Calculated properties

compound  system  functional  remark  result
a-InGaZnO (In:Ga:Zn = 1:1:2)  O atom (neighbours Zn at 1.86 Å (which has 3 O), Ga at 1.87 Å (4 O), Ga at 1.89 Å (4 O); 3.33 Å from the defect) at an O vacancy (charge +2; the missing O was bonded to 2 In and 1 Ga; nearest metals In at 2.3 Å, In at 2.3 Å, Ga at 3.2 Å, Ga at 3.3 Å and Ga at 3.3 Å), broadening of 1 eV, energy axis shifted so the ZnO peak matches experiment  LAK with a full core hole on r2SCAN geometries  such values missed their lab check; a learned potential made the glass; includes a lasting rearrangement of the glass  O K-edge absorption threshold (taken at a cross-section of 0.25 Mb) 532.23 eV; center of mass of the O K-edge XAS spectrum between 528 and 548 eV 538.71 eV; energy position of peak 1 of 4 in the O K-edge X-ray absorption near-edge structure 534.3 eV; energy of the 2nd of 4 peaks in the O K-edge XANES 535.4 eV; O K-edge XANES peak position (peak 3 of 4) 537.9 eV; O K-edge XAS peak position (4th of 4 peaks) 545.5 eV
a-GaZnO (Ga:Zn = 5:1)  O atom (neighbours Ga at 1.84 Å (which has 4 O), Ga at 1.92 Å (5 O), Ga at 1.97 Å (5 O)), 1 eV broadening applied, energies calibrated with the experimental ZnO peak, for defect-free quenched realization 3 after reorganising to a lower-energy structure  LAK with a full core hole on r2SCAN geometries  such values missed their lab check; a learned potential made the glass  O K-edge absorption threshold (taken at a cross-section of 0.25 Mb) 532.74 eV; center of mass of the O K-edge XAS spectrum between 528 and 548 eV 538.76 eV; O K-edge NEXAFS peak energy (sole peak) 535.0 eV
a-InZnO (In:Zn = 1:2)  O atom (neighbours Zn at 1.94 Å (which has 5 O), In at 2.10 Å (6 O), In at 2.14 Å (6 O), In at 2.28 Å (5 O)), defect-free, melt-quenched sample 5, broadened by 1 eV, energy scale aligned to the experimental peak of ZnO  r2SCAN with a full core hole  such values missed their lab check; a learned potential made the glass  O K-edge absorption threshold (taken at a cross-section of 0.25 Mb) 531.81 eV; center of mass of the O K-edge XAS spectrum between 528 and 548 eV 538.52 eV; energy position of peak 1 of 3 in the O K-edge X-ray absorption near-edge structure 533.7 eV; energy of the 2nd of 3 peaks in the O K-edge XANES 537.9 eV; O K-edge XANES peak position (peak 3 of 3) 540.4 eV
a-InGaZnO (In:Ga:Zn = 3:1:1)  O atom (neighbours Ga at 1.90 Å (which has 5 O), In at 2.01 Å (4 O), In at 2.03 Å (5 O); 2.67 Å from the defect) at an O vacancy (charge 0; the missing O was bonded to 4 In; nearest metals In at 1.9 Å, In at 2.3 Å, In at 2.6 Å, In at 2.6 Å and In at 2.8 Å), broadening of 1 eV, energy axis shifted so the ZnO peak matches experiment  LAK with a full core hole on r2SCAN geometries  such values missed their lab check; a learned potential made the glass; it may ionize in a larger cell  O K-edge absorption threshold (taken at a cross-section of 0.25 Mb) 531.24 eV; center of mass of the O K-edge XAS spectrum between 528 and 548 eV 538.85 eV; energy position of peak 1 of 5 in the O K-edge X-ray absorption near-edge structure 532.2 eV; energy of the 2nd of 5 peaks in the O K-edge XANES 533.9 eV; O K-edge XANES peak position (peak 3 of 5) 536.2 eV; O K-edge XAS peak position (4th of 5 peaks) 539.8 eV
a-InGaZnO (In:Ga:Zn = 1:3:2)  O atom (neighbours Ga at 1.92 Å (which has 4 O), Ga at 2.02 Å (4 O), Zn at 2.04 Å (4 O), Zn at 2.14 Å (4 O)), defect-free, melt-quenched sample 8, broadened by 1 eV, energy scale aligned to the experimental peak of ZnO  LAK with a full core hole on r2SCAN geometries  such values missed their lab check; a learned potential made the glass  O K-edge absorption threshold (taken at a cross-section of 0.25 Mb) 532.80 eV; center of mass of the O K-edge XAS spectrum between 528 and 548 eV 538.24 eV; energy position of peak 1 of 2 in the O K-edge X-ray absorption near-edge structure 534.5 eV; energy of the 2nd of 2 peaks in the O K-edge XANES 544.6 eV
a-GaZnO (Ga:Zn = 1:5)  O atom (of a hydroxyl; neighbours Zn at 1.94 Å (which has 4 O), Zn at 2.08 Å (4 O), Zn at 2.12 Å (4 O); H at 0.967 Å; 0.97 Å from the defect) at interstitial H (charge +1; as a hydroxyl; nearest metals Zn at 2.4 Å, Zn at 2.6 Å, Zn at 2.6 Å, Zn at 2.6 Å and Zn at 2.7 Å), broadening of 1 eV, energy axis shifted so the ZnO peak matches experiment  r2SCAN with a full core hole  such values missed their lab check; a learned potential made the glass  O K-edge absorption threshold (taken at a cross-section of 0.25 Mb) 533.58 eV; center of mass of the O K-edge XAS spectrum between 528 and 548 eV 539.50 eV; energy position of peak 1 of 3 in the O K-edge X-ray absorption near-edge structure 535.2 eV; energy of the 2nd of 3 peaks in the O K-edge XANES 537.9 eV; O K-edge XANES peak position (peak 3 of 3) 544.9 eV
a-InZnO (In:Zn = 5:1)  O atom (neighbours In at 2.02 Å (which has 5 O), In at 2.09 Å (5 O), In at 2.10 Å (3 O); 2.88 Å from the defect) at an O vacancy (charge 0; the missing O was bonded to 1 In and 2 Zn; nearest metals In at 1.7 Å, Zn at 1.7 Å, Zn at 2.6 Å, In at 3.5 Å and In at 3.6 Å), broadening of 1 eV, energy axis shifted so the ZnO peak matches experiment  r2SCAN with half a core hole  such values missed their lab check; a learned potential made the glass  O K-edge absorption threshold (taken at a cross-section of 0.25 Mb) 531.14 eV; center of mass of the O K-edge XAS spectrum between 528 and 548 eV 538.40 eV; energy position of peak 1 of 4 in the O K-edge X-ray absorption near-edge structure 534.4 eV; energy of the 2nd of 4 peaks in the O K-edge XANES 537.9 eV; O K-edge XANES peak position (peak 3 of 4) 540.3 eV; O K-edge XAS peak position (4th of 4 peaks) 546.6 eV
a-InGaO (In:Ga = 1:2)  O atom (of a hydroxyl; neighbours Ga at 1.87 Å (which has 4 O), In at 2.17 Å (6 O); H at 1.016 Å; 1.02 Å from the defect) at interstitial H (charge +1; as a hydroxyl; nearest metals Ga at 2.3 Å, In at 2.5 Å, Ga at 2.7 Å, Ga at 2.8 Å and In at 3.1 Å), broadening of 1 eV, energy axis shifted so the ZnO peak matches experiment  LAK with a full core hole on r2SCAN geometries  such values missed their lab check; a learned potential made the glass  O K-edge absorption threshold (taken at a cross-section of 0.25 Mb) 533.73 eV; center of mass of the O K-edge XAS spectrum between 528 and 548 eV 539.52 eV; energy position of peak 1 of 2 in the O K-edge X-ray absorption near-edge structure 535.2 eV; energy of the 2nd of 2 peaks in the O K-edge XANES 539.6 eV
a-InZnO (In:Zn = 1:1)  O atom (neighbours Zn at 2.11 Å (which has 4 O), In at 2.14 Å (6 O), In at 2.23 Å (5 O), In at 2.26 Å (5 O)), defect-free, melt-quenched sample 7, broadened by 1 eV, energy scale aligned to the experimental peak of ZnO  r2SCAN with a full core hole  such values missed their lab check; a learned potential made the glass  O K-edge absorption threshold (taken at a cross-section of 0.25 Mb) 531.41 eV; center of mass of the O K-edge XAS spectrum between 528 and 548 eV 538.28 eV; energy position of peak 1 of 3 in the O K-edge X-ray absorption near-edge structure 532.8 eV; energy of the 2nd of 3 peaks in the O K-edge XANES 537.8 eV; O K-edge XANES peak position (peak 3 of 3) 546.5 eV
a-InGaZnO (In:Ga:Zn = 4:1:1)  mean spectrum of 8 random O atoms, defect-free, melt-quenched sample 6, broadened by 1 eV, energy scale aligned to the experimental peak of ZnO  r2SCAN with half a core hole  such values missed their lab check; a learned potential made the glass  O K-edge absorption threshold (taken at a cross-section of 0.25 Mb) 531.70 eV; center of mass of the O K-edge XAS spectrum between 528 and 548 eV 538.53 eV; energy position of peak 1 of 3 in the O K-edge X-ray absorption near-edge structure 534.0 eV; energy of the 2nd of 3 peaks in the O K-edge XANES 537.3 eV; O K-edge XANES peak position (peak 3 of 3) 539.1 eV
a-InGaZnO (In:Ga:Zn = 2:1:1)  O atom (neighbours Zn at 2.06 Å (which has 4 O), In at 2.16 Å (5 O), In at 2.20 Å (6 O), In at 2.22 Å (6 O)), defect-free, melt-quenched sample 7, broadened by 1 eV, energy scale aligned to the experimental peak of ZnO  LAK with a full core hole on r2SCAN geometries  such values missed their lab check; a learned potential made the glass  O K-edge absorption threshold (taken at a cross-section of 0.25 Mb) 531.29 eV; center of mass of the O K-edge XAS spectrum between 528 and 548 eV 538.11 eV; energy position of peak 1 of 3 in the O K-edge X-ray absorption near-edge structure 533.7 eV; energy of the 2nd of 3 peaks in the O K-edge XANES 535.4 eV; O K-edge XANES peak position (peak 3 of 3) 538.9 eV
amorphous In-Ga-Zn oxide (In:Ga:Zn = 2:3:1)  O atom (neighbours In at 2.02 Å (which has 4 O), In at 2.08 Å (6 O), In at 2.18 Å (6 O)), defect-free, quenched sample 4, 1 eV broadening, energy scale calibrated to ZnO's measured peak  r2SCAN with half a core hole  such values missed their lab check; a learned potential made the glass  O K-edge absorption threshold (taken at a cross-section of 0.25 Mb) 531.03 eV; center of mass of the O K-edge XAS spectrum between 528 and 548 eV 538.52 eV; energy position of peak 1 of 4 in the O K-edge X-ray absorption near-edge structure 533.2 eV; energy of the 2nd of 4 peaks in the O K-edge XANES 537.5 eV; O K-edge XANES peak position (peak 3 of 4) 540.2 eV; O K-edge XAS peak position (4th of 4 peaks) 544.7 eV